Computed values

Calculations on an O atom (bonded to 3 Ga; 3.15 Å from the defect) at an O vacancy with two H 3.9 and 4.1 Å away (charge 0; as two H on metals; the missing O was bonded to 3 Ga; the metals nearest to the vacant site are Ga at 2.1 Å, Ga at 2.1 Å, Ga at 2.8 Å, Ga at 2.9 Å and Ga at 2.9 Å) in indium gallium oxide (amorphous, 1 In per 5 Ga) with HSE06 on r2SCAN geometries (remark: such values missed their lab check; a learned potential made the glass; includes a lasting rearrangement of the glass) yield a quadrupole coupling C_Q of ¹⁷O of 5.30 MHz. Calculations on an O atom (bonded to 4 In; 3.74 Å from the defect) at interstitial H (charge +1; as a hydroxyl; nearest metals In at 2.6 Å, In at 2.6 Å, In at 2.6 Å, In at 2.7 Å and In at 2.8 Å) in non-crystalline In2O3 with LAK on r2SCAN geometries (remark: such values missed their lab check; a learned potential made the glass) yield a quadrupole coupling C_Q of ¹⁷O of 1.35 MHz. With HSE06 on r2SCAN geometries, we obtain for an O atom (bonded to 3 Ga; 2.84 Å from the defect) at interstitial H (charge +1; as a hydroxyl; nearest metals Ga at 2.3 Å, Ga at 2.4 Å, Ga at 2.5 Å, Ga at 2.6 Å and Ga at 3.4 Å) in gallium zinc oxide (amorphous, 5 Ga per 1 Zn) (remark: such values missed their lab check; a learned potential made the glass; includes a lasting rearrangement of the glass) a quadrupole coupling C_Q of ¹⁷O of 6.11 MHz. Calculations on an O atom (bonded to 2 In and 1 Ga; 3.73 Å from the defect) at an O vacancy holding two H (charge +2; as one H on metal and a hydroxyl; the missing O was bonded to 2 In and 1 Ga; nearest metals Ga at 1.8 Å, In at 2.3 Å, In at 2.9 Å, In at 3.7 Å and Ga at 3.7 Å) in amorphous In-Ga oxide (In:Ga = 1:1) with r2SCAN (remark: such values missed their lab check; a learned potential made the glass) yield a quadrupole coupling C_Q of ¹⁷O of 4.81 MHz and a field-gradient asymmetry η of 0.41. Calculations on an O atom (bonded to 4 Zn at 1.93 to 2.00 Å) in gallium zinc oxide (amorphous, 1 Ga per 5 Zn) (pristine, quenched model 5) with LAK on r2SCAN geometries (remark: such values missed their lab check; a learned potential made the glass) yield a quadrupole coupling C_Q of ¹⁷O of -1.74 MHz. Calculations on an O atom (bonded to 1 In, 1 Ga and 2 Zn; 3.09 Å from the defect) at an O vacancy with one H 2.7 Å away (charge -1; as H on metal; the missing O was bonded to 2 In and 2 Zn; the metals nearest to the vacant site are In at 1.7 Å, Zn at 1.9 Å, In at 2.0 Å, Zn at 2.7 Å and Ga at 3.6 Å) in amorphous indium gallium zinc oxide with an atomic ratio of In:Ga:Zn = 5:1:6 with LAK on r2SCAN geometries (remark: such values missed their lab check; a learned potential made the glass; it may ionize in a larger cell; metals trap two of the electrons, and in HSE06 such forms are almost never as stable as charge +1; the sign means little, as η is near 1) yield a quadrupole coupling C_Q of ¹⁷O of 1.63 MHz. Calculations on an O atom (bonded to 3 Ga; 3.01 Å from the defect) at an O vacancy (charge 0; the missing O was bonded to 2 Ga and 1 Zn; nearest metals Ga at 1.5 Å, Ga at 1.5 Å, Zn at 2.3 Å, Ga at 2.9 Å and Ga at 3.3 Å) in amorphous Ga-Zn oxide (Ga:Zn = 2:1) with r2SCAN (remark: such values missed their lab check; a learned potential made the glass) yield a quadrupole coupling C_Q of ¹⁷O of 5.77 MHz and a field-gradient asymmetry η of 0.27. Calculations on an O atom (bonded to 1 In and 2 Ga at 1.82 to 2.20 Å) in amorphous indium gallium zinc oxide with an atomic ratio of In:Ga:Zn = 1:2:1 (pristine, quenched model 6) with LAK on r2SCAN geometries (remark: such values missed their lab check; a learned potential made the glass) yield a quadrupole coupling C_Q of ¹⁷O of 3.91 MHz. Calculations on an O atom (bonded to 2 Ga and 1 Zn; 2.83 Å from the defect) at an O vacancy holding one H (charge +1; as H on metal; the missing O was bonded to 1 In and 2 Ga; nearest metals Ga at 1.8 Å, In at 1.9 Å, Ga at 2.8 Å, Ga at 3.3 Å and Ga at 3.4 Å) in amorphous indium gallium zinc oxide with an atomic ratio of In:Ga:Zn = 2:3:1 with LAK on r2SCAN geometries (remark: such values missed their lab check; a learned potential made the glass) yield a quadrupole coupling C_Q of ¹⁷O of 4.65 MHz. Calculations on an O atom (bonded to 2 In, 1 Ga and 1 Zn; 2.72 Å from the defect) at two interstitial H from a split H2 (charge 0; as one H on metal and a hydroxyl; the metals nearest to either H are Zn at 1.7 Å, In at 2.1 Å, Zn at 2.5 Å, Zn at 2.5 Å and In at 2.7 Å) in amorphous InGaZnO4 (cooled at 270 K/ps) with LAK on r2SCAN geometries (remark: such values missed their lab check; a learned potential made the glass) yield a quadrupole coupling C_Q of ¹⁷O of -1.54 MHz. With r2SCAN, we obtain for an O atom (bonded to 4 In and 1 Zn; 3.19 Å from the defect) at an O vacancy holding one H (charge +1; as H on metal; the missing O was bonded to 4 In; nearest metals In at 2.1 Å, In at 2.2 Å, In at 2.3 Å, In at 2.8 Å and In at 3.8 Å) in amorphous indium gallium zinc oxide with an atomic ratio of In:Ga:Zn = 4:1:1 (remark: such values missed their lab check; a learned potential made the glass; the sign means little, as η is near 1) a quadrupole coupling C_Q of ¹⁷O of -1.03 MHz and a field-gradient asymmetry η of 0.95. Calculations on an O atom (neighbours Ga at 1.89 Å (which has 4 O), Zn at 2.08 Å (4 O), In at 2.15 Å (5 O), In at 2.18 Å (6 O); 2.64 Å from the defect) at an O vacancy holding one H (charge +1; as H on metal; the missing O was bonded to 2 In and 2 Zn; nearest metals Zn at 1.7 Å, Zn at 1.8 Å, In at 2.5 Å, In at 2.7 Å and Zn at 3.6 Å) in amorphous indium gallium zinc oxide with an atomic ratio of In:Ga:Zn = 3:1:1 with HSE06 on r2SCAN geometries (remark: such values missed their lab check; a learned potential made the glass) yield a quadrupole coupling C_Q of ¹⁷O of 3.62 MHz and a field-gradient asymmetry η of 0.58. Calculations on an O atom (bonded to 1 In and 2 Ga; 2.69 Å from the defect) at an O vacancy holding one H (charge -1; as H on metal; the missing O was bonded to 3 Ga; nearest metals Ga at 1.6 Å, In at 2.2 Å, Ga at 2.3 Å, Ga at 2.9 Å and Ga at 3.4 Å) in indium gallium oxide (amorphous, 1 In per 2 Ga) with HSE06 on r2SCAN geometries (remark: such values missed their lab check; a learned potential made the glass; metals trap two of the electrons, and in HSE06 such forms are almost never as stable as charge +1; the sign means little, as η is near 1) yield a quadrupole coupling C_Q of ¹⁷O of -5.75 MHz. With LAK on r2SCAN geometries, we obtain for an O atom (bonded to 4 In at 2.12 to 2.27 Å) in amorphous In-Ga oxide (In:Ga = 2:1) (defect-free, quenched sample 8) (remark: such values missed their lab check; a learned potential made the glass) a quadrupole coupling C_Q of ¹⁷O of 3.51 MHz. Calculations on an O atom (bonded to 3 In and 1 Zn at 2.11 to 2.19 Å) in indium zinc oxide (amorphous, 5 In per 1 Zn) (pristine, quenched model 3) with LAK on r2SCAN geometries (remark: such values missed their lab check; a learned potential made the glass) yield a quadrupole coupling C_Q of ¹⁷O of -0.96 MHz. Calculations on an O atom (bonded to 1 Ga and 3 Zn; to 1 Ga and 2 Zn without the defect; 3.22 Å from the defect) at interstitial H (charge -1; as H on metal; nearest metals Zn at 1.6 Å, Zn at 2.0 Å, Zn at 2.4 Å, Ga at 2.5 Å and Ga at 2.9 Å) in gallium zinc oxide (amorphous, 1 Ga per 2 Zn) with LAK on r2SCAN geometries (remark: such values missed their lab check; a learned potential made the glass; usually not the lowest form at this charge; includes a lasting rearrangement of the glass) yield a quadrupole coupling C_Q of ¹⁷O of 3.42 MHz. With r2SCAN, we obtain for an O atom (bonded to 3 Ga and 1 Zn; 2.77 Å from the defect) at an O vacancy with one H 2.0 Å away (charge -1; as H on metal; the missing O was bonded to 1 In and 2 Ga; the metals nearest to the vacant site are Ga at 1.5 Å, In at 1.6 Å, Ga at 2.3 Å, Ga at 3.3 Å and Zn at 3.6 Å) in amorphous indium gallium zinc oxide with an atomic ratio of In:Ga:Zn = 1:4:1 (remark: such values missed their lab check; a learned potential made the glass; metals trap two of the electrons, and in HSE06 such forms are almost never as stable as charge +1) a quadrupole coupling C_Q of ¹⁷O of -3.35 MHz and a field-gradient asymmetry η of 0.79. Calculations on an O atom (bonded to 3 In and 1 Zn; 3.78 Å from the defect) at an O vacancy holding one H (charge -1; as H on metal; the missing O was bonded to 3 In and 1 Zn; nearest metals In at 1.8 Å, In at 2.2 Å, Zn at 2.2 Å, In at 2.3 Å and Zn at 3.7 Å) in amorphous In-Ga-Zn oxide (In:Ga:Zn = 2:1:2) with LAK on r2SCAN geometries (remark: such values missed their lab check; a learned potential made the glass; it may ionize in a larger cell; metals trap two of the electrons, and in HSE06 such forms are almost never as stable as charge +1) yield a quadrupole coupling C_Q of ¹⁷O of 1.74 MHz. With HSE06 on r2SCAN geometries, we obtain for an O atom (bonded to 1 Ga and 2 Zn; 3.29 Å from the defect) at interstitial H (charge -1; as a hydroxyl; nearest metals Ga at 2.4 Å, Ga at 2.6 Å, Zn at 2.7 Å, Ga at 2.8 Å and Ga at 2.8 Å) in gallium zinc oxide (amorphous, 1 Ga per 1 Zn) (remark: such values missed their lab check; a learned potential made the glass; metals trap two of the electrons) a quadrupole coupling C_Q of ¹⁷O of 6.56 MHz. Calculations on an O atom (bonded to 4 Zn; 3.44 Å from the defect) at an O vacancy (charge 0; the missing O was bonded to 4 Zn; nearest metals Zn at 1.6 Å, Zn at 1.9 Å, Zn at 1.9 Å, Zn at 3.0 Å and In at 3.6 Å) in amorphous indium gallium zinc oxide with an atomic ratio of In:Ga:Zn = 1:1:4 with LAK on r2SCAN geometries (remark: such values missed their lab check; a learned potential made the glass) yield a quadrupole coupling C_Q of ¹⁷O of 2.13 MHz. With LAK on r2SCAN geometries, we obtain for an O atom (bonded to 2 In and 1 Zn; 2.99 Å from the defect) at an O vacancy holding one H (charge +1; as H on metal; the missing O was bonded to 2 In and 2 Zn; nearest metals Zn at 2.2 Å, Zn at 2.3 Å, In at 2.3 Å, In at 2.6 Å and In at 3.0 Å) in amorphous In-Zn oxide (In:Zn = 2:1) (remark: such values missed their lab check; a learned potential made the glass) a quadrupole coupling C_Q of ¹⁷O of 4.80 MHz. Calculations on an O atom (bonded to 2 Ga and 1 Zn at 1.81 to 2.02 Å) in amorphous indium gallium zinc oxide with an atomic ratio of In:Ga:Zn = 3:2:1 (pristine, quenched model 4) with r2SCAN with semicore states (remark: such values missed their lab check; a learned potential made the glass) yield a quadrupole coupling C_Q of ¹⁷O of 5.42 MHz. Calculations on an O atom (neighbours Ga at 1.85 Å (which has 4 O), Zn at 1.96 Å (4 O), In at 2.17 Å (6 O), In at 2.43 Å (4 O); 3.01 Å from the defect) at an O vacancy with one H 2.5 Å away (charge -1; as H on metal; the missing O was bonded to 3 In and 1 Ga; the metals nearest to the vacant site are Ga at 1.6 Å, In at 2.1 Å, In at 2.2 Å, In at 2.4 Å and In at 3.6 Å) in amorphous indium gallium zinc oxide with an atomic ratio of In:Ga:Zn = 10:1:1 with HSE06 on r2SCAN geometries (remark: such values missed their lab check; a learned potential made the glass; the structure isn't a minimum in HSE06; metals trap two of the electrons, and in HSE06 such forms are almost never as stable as charge +1) yield a quadrupole coupling C_Q of ¹⁷O of 2.29 MHz and a field-gradient asymmetry η of 0.39. With HSE06 on r2SCAN geometries, we obtain for an O atom (bonded to 3 Ga; 2.44 Å from the defect) at interstitial H (charge -1; as H on metal; nearest metals Ga at 1.6 Å, Ga at 1.9 Å, Ga at 2.9 Å, Ga at 3.0 Å and Ga at 3.4 Å) in non-crystalline Ga2O3 (remark: such values missed their lab check; a learned potential made the glass; usually not the lowest form at this charge; includes a lasting rearrangement of the glass) a quadrupole coupling C_Q of ¹⁷O of 6.48 MHz.